## CoGe2 [P42/mnm], +3% biaxial strain in the (001) plane, other dimensions held
HSEsol+SOC results
calculated E_gap: 0.00 eV
measured: unstrained CoGe2 (phase not stated): band gap = 0 eV (metallic, no gap)

## InAlO3 [R3c], -1% biaxial strain in the (10-10) plane
hybrid DFT (HSE06) results
calculated E_gap: 4.15 eV

## FeNi4Zn2Sn [P4/mmm], on the lattice of FeIr4Zn2Sn
PBEsol+DMFT results
calculated E_gap: 0.00 eV

## YIrH6 [R-3m]
DD-PBE0 results
calculated E_gap: 2.75 eV

## Pb4Al6O12Te [I-43m]
hybrid DFT (HSE06) results
calculated E_gap: 3.20 eV

## SrMg2Pt [Cmcm]
hybrid DFT (HSE06) results
calculated E_gap: 0.00 eV

## HfSnTe4 [P-3m1], at 8 GPa
r²SCAN+D3(BJ) results
calculated E_gap: 0.00 eV

## TiW [I41/amd]
r²SCAN-L results
calculated E_gap: 0.00 eV

## MgCdSn4O6 [Pm]
DFT (PBEsol) results
calculated E_gap: 0.24 eV

## Nb7Pt [R-3m]
HSEsol results
calculated E_gap: 0.00 eV

## BaNiPb2 [Cmcm], -0.5% uniaxial strain along [100]
hybrid DFT (HSE06) results
calculated E_gap: 0.00 eV

## Cs2SnCl2At2 [I4/mmm]
hybrid DFT (HSE06) results
calculated E_gap: 2.12 eV